Simulation summary

## NbBiSr₂O₆ in R3, neutral vacancy on the O sublattice (4-fold site), 30-atom simulation cell
LDA results
computed largest Eg near the Fermi energy: 1.414 eV
computed gap between the highest occupied and lowest unoccupied levels: 0.888 eV